First-principles data

With PBEsol, we obtain for SiO2 (P1) a unit-cell edge length a of 4.930 Å, a b-axis length of 7.102 Å and a c lattice constant of 7.106 Å.
Calculations on a neutral S vacancy in Cd4SSe3 (C2/m) (32-atom cell) with HSE06 yield a DOS within ~0.4 eV of E_F of 0.102 states/eV per atom.
With r2SCAN+SOC, we obtain for a (100) slab of PtNb4 (Fmmm) (6.9 Å slab) a work function of 3.76 eV.
Calculations on Heusler AlRh2Mn with PBEsol yield a unit-cell edge length a of 5.959 Å, a ρ_calc of 9.031 g/cm3, a nearest-neighbor distance averaged over all atoms of 2.580 Å and an average distance between Al and its 8 nearest neighbours of 2.580 Å. Experiment gives it a = 6.022 Å (L2_1 Heusler).
Calculations on a (10-11) slab of AlP3 (R-3m) (10.2 Å slab) with r2SCAN yield an IP of 4.81 eV.
Calculations on a (001) slab of NiNbB2 (Pnma) (12.2 Å slab) with r2SCAN yield a DOS within ~0.2 eV of E_F of 0.503 states/eV per atom.
Calculations on a (11-20) slab of InPdPtLa (P-6m2) (6.9 Å slab) with HSE06 yield a DOS within ~0.2 eV of E_F of 0.428 states/eV per atom.
With PBEsol, we obtain for a (11-20) slab of Cd3S2Te (P3m1) (10.7 Å slab) an E_surf of 0.28 J m-2.
Calculations on a (010) slab of Sn5In (Cmmm) (14.4 Å slab) with r2SCAN yield a nearest-neighbor distance averaged over all atoms of 3.147 Å, a geometric slab thickness excluding atomic radii of 11.68 Å and a shortest interatomic contact of 3.081 Å.
With HISS, we obtain for a neutral Bi vacancy (12-fold site) in MgBi2 (C2/m) (36-atom cell) (remark: doubtful: the cells may differ in a second way, such as a distortion that only some of them made, so their differences needn't come from the stated change) a DOS within ~0.4 eV of E_F of 0.311 states/eV per atom.
Calculations on SnCoRhTi (F-43m) with PBEsol (remark: not the ground state; without LO-TO splitting) yield a maximum zone-center phonon frequency (no LO-TO splitting) of 210 cm⁻¹.
Calculations on an In substitutional on Mg (site 1 of 2) in AgPt12Mg3 (P4/mmm) (1/6 substitution) with r2SCAN+SOC yield a DOS within ~0.4 eV of E_F of 0.749 states/eV per atom.
Calculations on Co3Fe2Ge (P-3m1) with r2SCAN+rVV10 (remark: doubtful: it includes the strain energy of another functional's geometry) yield a heat of formation of -0.23 eV/atom.
With PET-OMAD-S (machine-learned potential), we obtain for a neutral Al-on-Ag antisite (next to 6 Ag, 1 Al and 7 Mg) in AlAg4Mg3 (R-3m) (32-atom cell, chemical potentials of the pure elements) a defect formation energy of 0.69 eV.
With LDA, we obtain for C4N2H12Br (P21/c) (remark: doubtful: it includes the strain energy of another functional's geometry) a heat of formation of -0.39 eV/atom.
With PBEsol, we obtain for a (100) slab of AlGa2Hf2 (Fdd2) (4.7 Å slab) a DOS within ~0.2 eV of E_F of 0.770 states/eV per atom.